Br substituting for S in PtSSe (P-3m1) (1 in 8) was studied in r2SCAN+rVV10 (remark: doubtful: it relaxed to a cell whose proportions differ from the given one's by over 8%), where its density of states within about 0.4 eV of the Fermi level equals 0.197 states/eV per atom.

An As$_{Te}$ center (next to 3 Re) in MoRe$_3$S$_4$Te$_4$ (R3m, #160) (1/8 substitution) was studied in GGA-PBE (remark: doubtful: the average over energy may be far from the value at the Fermi level itself, and can even change the other way), where its density of states within about 0.4 eV of the Fermi level equals 0.237 states/eV per atom.

Within GGA-PBEsol, a Bi$_{Ta}$ center in N$_3$TaW$_2$ (R32, #155) (doped at 1 in 4, biaxially strained by +2% in the (0001) plane) is found to have a density of states within about 0.4 eV of the Fermi level of 0.435 states/eV per atom.

Within GGA-PBE, a Zn$_{Mg}$ center (site 2 of 3) in MgSi (P$\bar{1}$, #2) (1/18 substitution) is found to have a density of states within about 0.4 eV of the Fermi level of 0.244 states/eV per atom.

Within GGA-PBEsol, a Mo$_{Ti}$ center in ordered Zr$_{0.5}$Ti$_{0.5}$N (R$\bar{3}$m, #166) (1/7 substitution) is found to have a density of states within about 0.4 eV of the Fermi level of 0.406 states/eV per atom.

L12-ordered NiPt$_3$ was studied in GGA-PBE (remark: not the ground state), where its density of states within about 0.4 eV of the Fermi level equals 1.505 states/eV per atom, its spin polarisation near the Fermi level equals -28.69 %, its largest spin moment on one atom equals 0.640 μB, its Drude plasma energy (mean over directions) equals 6.952 eV, its resistivity times mean free path, ρλ (mean over directions) equals 4.495 10⁻¹⁶ Ω m² and its energy of mixing from Ni and Pt in the Fm-3m structure equals -68.13 meV/atom.

A neutral Vac$_{N}$ center (next to 1 Ta and 5 W) in N$_4$TaW$_3$ (C2, #5) (supercell size: 24 atoms) was studied in GGA-PBE, where its density of states within about 0.4 eV of the Fermi level equals 0.355 states/eV per atom.

Within GGA-PBE, a neutral Nb vacancy in WC-type NbN (P-6m2) (under -0.5% of biaxial strain in the (0001) plane, 36-atom cell) is found to have a density of states within about 0.4 eV of the Fermi level of 0.214 states/eV per atom.

Within GGA-PBE, a neutral Vac$_{W}$ center (site 3 of 4) in TiW$_7$ (P2/m, #10) (supercell size: 32 atoms) is found to have a density of states within about 0.4 eV of the Fermi level of 0.656 states/eV per atom.

A C$_{N}$ center in rock-salt titanium nitride (1/16 substitution) was studied in r2SCAN meta-GGA, where its density of states within about 0.4 eV of the Fermi level equals 0.395 states/eV per atom.

CuInY$_2$ (P4/mmm, #123) was studied in WC, where its density of states within about 0.4 eV of the Fermi level equals 0.863 states/eV per atom.

K$_3$Pb (Pm$\bar{3}$m, #221) was studied in GGA-PBEsol (remark: doubtful), where its density of states within about 0.4 eV of the Fermi level equals 0.871 states/eV per atom and its energy of mixing from K and Pb in the Fm-3m structure equals 10.34 meV/atom.

Within PW91, TaWMo2P4 (Pmm2) (under -0.8% of biaxial strain in the (001) plane (on the ordered crystal's own axes)) is found to have a density of states within about 0.4 eV of the Fermi level of 0.381 states/eV per atom.

Within DFT-LDA, hcp Fe (P63/mmc) (remark: doubtful) is found to have a density of states within about 0.4 eV of the Fermi level of 1.335 states/eV per atom.

A Sb$_{Ge}$ center in germanium (Ia$\bar{3}$, #206) (x_Sb = 12.5%) was studied in GGA-PBE, where its density of states within about 0.4 eV of the Fermi level equals 0.344 states/eV per atom.

Within r2SCAN+rVV10, C16 FeZr$_2$ is found to have a density of states within about 0.4 eV of the Fermi level of 0.945 states/eV per atom.

Si substituting for In (next to 4 Sb) in In2AlAsSb2 (P3m1) (25% Si) was studied in revPBE (remark: doubtful), where its density of states within about 0.4 eV of the Fermi level equals 0.173 states/eV per atom.

Re2MoO9 (Cmmm) was studied in WC, where its density of states within about 0.4 eV of the Fermi level equals 0.306 states/eV per atom.

Within GGA-PBE, a neutral Vac$_{Nb}$ center in Ge$_4$MoNb (Pmc2$_1$, #26) (supercell size: 24 atoms) is found to have a density of states within about 0.4 eV of the Fermi level of 0.389 states/eV per atom.

Within DFT-LDA, CGeSi$_2$ (P3m1, #156) is found to have a density of states within about 0.4 eV of the Fermi level of 0.236 states/eV per atom.

A Ta$_{Nb}$ center in C$_2$NbTi (R$\bar{3}$m, #166) (1/7 substitution) was studied in GGA-PBEsol, where its density of states within about 0.4 eV of the Fermi level equals 0.308 states/eV per atom.

Within DFT-LDA, rhombohedral B$_{13}$C$_2$ is found to have a density of states within about 0.4 eV of the Fermi level of 0.206 states/eV per atom.

Within GGA-PBE, Hf$_3$N$_6$Ti$_2$Zr (Pm, #6) is found to have a density of states within about 0.4 eV of the Fermi level of 0.352 states/eV per atom.

Within r2SCAN meta-GGA, a Co$_{Rh}$ center (next to 6 Al and 3 Th) in AlRhTh (P31m, #157) (1/9 substitution) is found to have a density of states within about 0.4 eV of the Fermi level of 0.613 states/eV per atom.